* sapphire (Al<sub>2</sub>O<sub>3</sub>), defect pair of lanthanum on the aluminum site and lanthanum on the aluminum site (La<sub>Al</sub>–La<sub>Al</sub>), charge +1, spin 1/2, about C1 symmetry, nucleus: O with 3 Al at 1.87 to 1.97 Å and 1 La at 2.64 Å, with the most spin: r²SCAN on HSE06 geometries quadrupole coupling eQVzz/h of ¹⁷O -5.97 MHz, net spin on the atom (in its Voronoi cell) 0.429 electrons
* quartz (SiO<sub>2</sub>) in P3<sub>2</sub>21, defect pair of germanium on the silicon site and gallium on the silicon site (Ge<sub>Si</sub>–Ga<sub>Si</sub>), charge 0, spin 1/2, about C1 symmetry, nucleus: O with 1 Ge at 1.81 Å and 1 Ga at 2.01 Å, with the most spin: r²SCAN on HSE06 geometries (remark: HSE06, which gave the structure, may spread the hole too far) quadrupole coupling eQVzz/h of ¹⁷O -10.8 MHz, net spin on the atom (in its Voronoi cell) 0.766 electrons
* baddeleyite (ZrO<sub>2</sub>), defect pair of an oxygen vacancy defect and strontium on the zirconium site (v<sub>O</sub>–Sr<sub>Zr</sub>), charge -1, spin 1/2, on the O site with 3 Zr at a mean 2.09 Å, about C1 symmetry, nucleus: O with 4 Zr at 2.10 to 2.28 Å, 5.54 Å from the atom with the most spin: r²SCAN on HSE06 geometries quadrupole coupling eQVzz/h of ¹⁷O -0.74 MHz, net spin on the atom (in its Voronoi cell) 0.011 electrons
* HfSiO4 in I41/amd, Ti on Hf's site, charge -1, spin 1/2, about D2d symmetry, nucleus: O with 1 Si at 1.63 Å and 2 Hf at 2.11 to 2.25 Å, 4.35 Å from the atom with the most spin, mean of 8 alike: r²SCAN on HSE06 geometries (remark: the sign means little, as η is near 1) quadrupole coupling eQVzz/h of ¹⁷O -2.65 MHz
* monoclinic HfO<sub>2</sub>, defect pair of sulfur on the oxygen site and calcium on the hafnium site (S<sub>O</sub>–Ca<sub>Hf</sub>), charge +1, spin 1/2, on the O site with 3 Hf at a mean 2.08 Å, about C1 symmetry, nucleus: O with 1 S at 2.09 Å and 3 Hf at 2.15 to 2.20 Å, 2.09 Å from the atom with the most spin: r²SCAN on HSE06 geometries (remark: this charge is never the stable one) quadrupole coupling eQVzz/h of ¹⁷O -4.50 MHz, net spin on the atom (in its Voronoi cell) 0.230 electrons
* MgO, defect pair of hydrogen at an interstitial site and titanium on the magnesium site (H<sub>i</sub>–Ti<sub>Mg</sub>), charge 0, spin 1/2, about Cs symmetry, nucleus: O with 5 Mg at 2.00 to 2.25 Å, 1 H at 2.01 Å and 1 Ti at 2.18 Å, 2.18 Å from the atom with the most spin: HSE06 (remark: the sign means little, as η is near 1) quadrupole coupling eQVzz/h of ¹⁷O -1.21 MHz, field-gradient asymmetry η 0.95
* rutile GeO<sub>2</sub> in P4<sub>2</sub>/mnm, platinum on the germanium site (Pt<sub>Ge</sub>), charge +1, spin 1/2, about D2h symmetry, nucleus: O with 1 Pt at 1.91 Å and 2 Ge at 1.92 Å, 1.91 Å from the atom with the most spin, mean of 2 alike: PBEsol on HSE06 geometries (remark: the sign means little, as η is near 1) quadrupole coupling eQVzz/h of ¹⁷O 6.83 MHz
* beta-Ga<sub>2</sub>O<sub>3</sub>, potassium on the gallium site (K<sub>Ga</sub>), charge +1, spin 3/2, on the Ga site with 4 O at a mean 1.84 Å, about C1 symmetry, nucleus: O with 2 Ga at 1.87 to 1.94 Å and 1 K at 2.35 Å, 3.84 Å from the atom with the most spin: r²SCAN on HSE06 geometries (remark: a lower, rearranged state exists) quadrupole coupling eQVzz/h of ¹⁷O -10.5 MHz, net spin on the atom (in its Voronoi cell) 0.680 electrons